Q: What does PBEsol give for the (100) surface of MgHgSe2 (Pna21) (3.7 Å film)?
A: The ionization potential is 5.67 eV.

Task: estimate the HSE06 result for a (1 0 0) slab of SrAu$_{2}$SnS$_{4}$ (strontium gold tin sulfide) (I222) (16.2-Å-thick slab).
Answer: ionization potential 6.17 eV

Task: estimate the HSE06+D3 result for a sheet of TiP2O6F2 (P-3m1) (1 layer).
Answer: ionization potential 9.08 eV

Q: What does r2SCAN give for the neutral O vacancy (V$_{O}$) (1-fold site) in a sheet of CoTeMoO$_{6}$ (supercell of 36 atoms) (remark: not the ground state; doubtful)?
A: The ionization potential is 5.55 eV.

Task: estimate the r2SCAN+rVV10 result for a (1 0 0) slab of NaAlI$_{4}$ (sodium aluminum iodide) (I$\bar{4}$) (14.3-Å-thick slab).
Answer: ionization potential 6.80 eV

Task: estimate the optB86b-vdW result for a (0 1 0) slab of Pb$_{3}$S$_{2}$Se (C2/c) (12.7-Å-thick slab).
Answer: ionization potential 4.77 eV

Q: What does rev-vdW-DF2 give for a two-dimensional crystal of TiCl$_{2}$ (titanium chloride) (C2/m) (N = 2 layers)?
A: The ionization potential is 4.79 eV.

Task: estimate the HSE06 result for Se-site Br (Br$_{Se}$) in a sheet of ZnSnSSe (Br doping level: 11.1%) (remark: doubtful).
Answer: ionization potential 4.34 eV

Q: What does PBEsol+D3 give for the (100) surface of Ga4AlN3P2 (C2) (3.8 Å film)?
A: The ionization potential is 4.76 eV.

Q: What does r2SCAN+rVV10 give for a (1 1 0) slab of SrGeF$_{6}$ (Fm$\bar{3}$m) (8.9-Å-thick slab)?
A: The ionization potential is 8.10 eV.

Q: What does r2SCAN give for a two-dimensional crystal of WSTe?
A: The ionization potential is 5.13 eV.

Task: estimate the PBEsol result for a (0 0 1) slab of CuBa$_{2}$P$_{2}$O$_{8}$ (C2/m) (13.2-Å-thick slab) (remark: not the ground state).
Answer: ionization potential 5.00 eV